Computed values

Within r²SCAN+rVV10, Na2MoBr6 (space group R-3, #148) is found to have a lowest optical phonon at the zone centre (negative if imaginary) of 30.92 cm⁻¹.

β-Co2As2O7 (space group C2/m) was studied in hybrid DFT (HSE06), where its largest spin moment on one atom equals 2.726 μB.

Fe4HfSi3 (space group P4/mmm, #123) (under biaxial strain of -3% in the (001) plane, other dimensions fixed) was studied in DFT (r2SCAN), where its lowest optical phonon at the zone centre (negative if imaginary) equals 197.5 cm⁻¹.

Ta5Pt3 (space group Cmmm, #65) was studied in r²SCAN+SOC, where its volume equals 16.7 Å³ per atom.

ordered Ti0.25Zr0.75O2 (space group I-42m, #121) was studied in DFT (PBEsol) (remark: without LO-TO splitting), where its highest zone-center phonon equals 730 cm⁻¹.

Ti3Ru (space group P4/mmm) was studied in AM05, where its density of states within about 0.2 eV of the Fermi level equals 1.274 states/eV per atom and its mean Fermi velocity equals 2.833 10⁵ m/s.

Within PET-OMAD-S (machine-learned potential), Au3AgZn2 (space group P4/mmm, #123) (remark: doubtful: it relaxed to a cell whose proportions differ from the given one's by over 8%) is found to have a volume of 15.8 Å³ per atom.

Within PET-OMAD-S (machine-learned potential), Ti3VC2N2 (space group P4mm, #99) is found to have a bulk modulus of 267 GPa.

Zr2SiAsTe2 (space group P-4m2, #115) (cell parameters taken from Zr2GeAsTe2) was studied in r²SCAN+D3(BJ), where its density of states within about 0.2 eV of the Fermi level equals 0.279 states/eV per atom.

Within r²SCAN-L, Al5N2As3 (space group I-4m2) is found to have a hole mass (harmonic mean over directions) of 0.449 m_e.

SrPtGa2Si (space group I4mm) (on the lattice of SrPtAl2Si) was studied in rMS-RPBEl, where its density of states within about 0.2 eV of the Fermi level equals 0.373 states/eV per atom.

Zr2N2Te (space group P63/mmc, #194) was studied in DFT (r2SCAN), where its lowest optical phonon at the zone centre (negative if imaginary) equals 67.92 cm⁻¹.